Simulation summary

r2SCAN gives tetragonal Cr4O5 (I-4m2) a formation enthalpy of -2.05 eV/atom.
r2SCAN+U+rVV10 predicts that monoclinic VMnO4 (C2/m) has a ρ of 3.99 g/cm^3 and an energy relative to the most stable decomposition products of 50 meV/atom.
r2SCAN predicts that NiZrS2 (C2/m) has a shear modulus G of 54 GPa and an elastic modulus (E) of 136 GPa.
PBE predicts that orthorhombic RuKO3 (Cmcm) has a highest magnetic moment on any atom of 0.86 μ_B, a net magnetization of 0.00 T, an unsigned degree of spin polarisation at EF of 0.0 % and an energy advantage of parallel spin alignment over the best alternative arrangement of -39 meV per magnetic atom.
r2SCAN gives hexagonal Ni3ScB2 (P6/mmm) a magnetic moment per atom of 0.00 μ_B/atom.
r2SCAN predicts that monoclinic MnLi4O2F3 (C2/m) has a theoretical minimum vertical gap between the valence and conduction bands of 1.64 eV.
r2SCAN+rVV10 gives orthorhombic ordered Sn0.5Ge0.5S (Pmn21) a formation enthalpy of -0.39 eV/atom.
r2SCAN gives shandite-type Pb2Pd3Se2 an atomic volume of 21.8 Å³/atom.
HSE06 predicts that orthorhombic K3CoO4 (Pmmm) has a highest magnetic moment on any atom of 2.32 μ_B and a net magnetization of 0.14 T.
HSE06 predicts that tetragonal OsTiBaKO6 (P4/nmm) has a HSE06 band gap of 1.14 eV.
r2SCAN predicts that double perovskite OsMgSr2O6 has a ΔE for O2 release of 4.58 eV per molecule and a first-stage gravimetric O2 release capacity of 9.9 %.
r2SCAN+rVV10 predicts that rhombohedral BiBO3 (R3m) has a formation enthalpy of -1.99 eV/atom.
r2SCAN+U gives orthorhombic MnPF7 (Imma) a ρ of 2.90 g/cm^3 and an energy relative to the most stable decomposition products of 14 meV/atom.
r2SCAN+rVV10 gives triclinic H5P3O10 (P1) (spin polarization neglected) a ρ of 2.27 g/cm^3 and an E_coh of 4.60 eV/atom.
PBEsol gives orthorhombic RePb2O5 (Ibam) an atomic volume of 15.8 Å³/atom.
r2SCAN+U predicts that ordered inverse spinel VMg2O4 (P4122) (element: Li) has a strain ε_max after filling with Li of 0.4 %, an average Li insertion potential of 2.31 V and a theoretical specific capacity for lithium insertion of 157 mAh/g.